PBEsol run on cobalt [No. 225], (0 0 1) facet, t_film = 14.0 Å finished: electron work function = 4.8 eV [experiment: Co (fcc, Fm-3m): work function = 5 eV]
r2SCAN run on argutite (germanium dioxide), (0 0 1) facet, t_film = 11.6 Å finished: VBM depth below vacuum = 7.3 eV
r2SCAN run on CdMg3S3Se [No. 160] finished: hole effective mass m_h* harmonically averaged over directions = 0.632 m₀
LDA run on zinc silicon nitride [No. 156], point defect Bi_Si, at a (0001) biaxial strain of +1.2% (ordered structure's axes), site fraction 1/9 (remark: doubtful: it includes the strain energy of another functional's geometry) finished: substitution energy E_sub = 4.1 eV
PBE run on cooperite (platinum(II) sulfide), (1 0 1) facet, t_film = 15.3 Å finished: VBM depth below vacuum = 5.5 eV
PBE+D3(BJ) run on Mo3S7TeW [No. 6] finished: mass per unit volume = 6.155 g/cm³, mean nearest-neighbour distance = 2.432 Å, lattice parameter a = 5.793 Å, unit-cell parameter b = 3.193 Å, c-axis length = 12.12 Å, β angle of the conventional unit cell = 97.67 degrees
PBE+D3(BJ) run on CaISbSr [No. 123], (1 1 0) facet, t_film = 13.2 Å finished: calculated band gap = 0.4 eV
HSE06@PBE run on potassium tetrafluoroaluminate [No. 119], (1 0 0) facet, t_film = 18.3 Å finished: calculated band gap = 8.3 eV